Simulation summary

SnSiC2 (space group R3m) by PBEsol → elastic constant C13 65.35 GPa, elastic constant C33 401.6 GPa, elastic constant C44 99.54 GPa
Sc2CN (space group R-3m) by LDA → elastic constant C13 122.9 GPa, elastic constant C33 337.4 GPa, elastic constant C44 132.4 GPa, Poisson's ratio (Hill average) 0.273, longitudinal speed of sound in a polycrystal 8.978 km/s, transverse speed of sound in a polycrystal 5.017 km/s
Cd3Mg3SSe5 (space group P3m1) by PBE → elastic constant C13 32.04 GPa, elastic constant C33 73.66 GPa, elastic constant C44 13.79 GPa, Poisson's ratio (Hill average) 0.348, longitudinal speed of sound in a polycrystal 3.994 km/s, transverse speed of sound in a polycrystal 1.926 km/s
InGa2Al3P6 (space group P31m) by r2SCAN → elastic constant C13 39.79 GPa, elastic constant C33 181.2 GPa, elastic constant C44 40.03 GPa, Poisson's ratio (Hill average) 0.260, Vickers hardness (empirical estimate) 7.387 GPa, longitudinal speed of sound in a polycrystal 6.664 km/s
TiInN2 (space group P4/mmm) by LDA → elastic constant C13 161.1 GPa, elastic constant C33 310.5 GPa, elastic constant C44 99.32 GPa, Poisson's ratio (Hill average) 0.292, longitudinal speed of sound in a polycrystal 7.248 km/s, transverse speed of sound in a polycrystal 3.928 km/s
Cu2SSe (space group P4mm) by rev-vdW-DF2 → elastic constant C13 21.84 GPa, elastic constant C33 47.71 GPa, elastic constant C44 5.39 GPa, Poisson's ratio (Hill average) 0.342
TiWRu2 (space group P4/mmm) by PBEsol → elastic constant C13 227.7 GPa, elastic constant C33 376.1 GPa, elastic constant C44 119.9 GPa
In2ClI (space group P4/mmm) by r2SCAN → elastic constant C13 6.88 GPa, elastic constant C33 38.26 GPa, elastic constant C44 1.58 GPa, Poisson's ratio (Hill average) 0.364
WS2 (space group P63/mmc) by PBE+D3(BJ) → elastic constant C13 10.64 GPa, elastic constant C33 66.43 GPa, elastic constant C44 21.80 GPa, Poisson's ratio (Hill average) 0.199
TiSi3C4 (space group P-4m2) by GFN1-xTB (tight binding) → elastic constant C13 133.3 GPa, elastic constant C33 259.0 GPa, elastic constant C44 83.76 GPa, Poisson's ratio (Hill average) 0.299, longitudinal speed of sound in a polycrystal 9.513 km/s, transverse speed of sound in a polycrystal 5.092 km/s
Mg6S2Se3Te (space group P3m1) by LDA → elastic constant C13 38.09 GPa, elastic constant C33 71.03 GPa, elastic constant C44 13.29 GPa, Poisson's ratio (Hill average) 0.366, longitudinal speed of sound in a polycrystal 4.723 km/s, transverse speed of sound in a polycrystal 2.171 km/s
Sc3InAl2N6 (space group P3m1) by PBEsol → elastic constant C13 96.25 GPa, elastic constant C33 470.5 GPa, elastic constant C44 133.7 GPa